Calculated properties

With PBEsol with a finer k-mesh on r²SCAN+rVV10 geometries, we obtain for a shorted capacitor of polar (Pca21) Hf0.5Zr0.5O2 (001) between Ir(001) electrodes (8 cation planes thick, ordered alloy, fcc Ir strained to fit the film, abrupt single-domain model, polarization counted from cubic fluorite) (remark: the same calculation in r2SCAN+rVV10 missed its lab check; the electrode is strained by up to 7.4%; an electrode reconstructed; includes any change in the interface's bonding) a change in electron barrier height on polarisation reversal (pointing away from the electrode minus towards it) of -0.43 eV.
Calculations on a short-circuited SrRuO₃/BaTiO₃/SrRuO₃ (001) capacitor with a tetragonal P4mm film and SrO-terminated electrodes (film: 13 cation layers, termination: TiO₂, electrodes: SrRuO₃ (cubic perovskite) strained to the film, model: abrupt single-domain) with PBEsol with a finer k-mesh on r²SCAN+rVV10 geometries (remark: the same calculation in r2SCAN+rVV10 missed its lab check; a band edge may be pinned at the Fermi level; includes any change in the interface's bonding) yield a change in electron barrier height on polarisation reversal (pointing away from the electrode minus towards it) of 0.50 eV.
Calculations on a short-circuited Mo(110)/Hf₀.₅Zr₀.₅O₂(001)/Mo(110) capacitor with a polar Pca2_1 film (8 cation planes thick, ordered alloy, bcc Mo strained to fit the film, abrupt single-domain model, polarization counted from cubic fluorite, with Nb in place of all the outermost cations and 1/2 O added for each outermost cation at its top interface, at the bottom electrode) with TASK on r²SCAN+rVV10 geometries (remark: the same calculation in r2SCAN+rVV10 missed its lab check; includes any change in the interface's bonding) yield a change in electron barrier height on polarisation reversal (pointing away from the electrode minus towards it) of 0.22 eV.
With LDA on r²SCAN+rVV10 geometries, we obtain for a ferroelectric o-phase (Pca21) HfO₂ (001) layer between two grounded Ta-terminated TaC (111) contacts (8 cation layers, rock-salt TaC strained to match the film, abrupt interfaces, single domain, polarization referenced to cubic fluorite) (remark: the same calculation in r2SCAN+rVV10 missed its lab check; includes any change in the interface's bonding) a change in electron barrier height on polarisation reversal (pointing away from the electrode minus towards it) of -0.57 eV.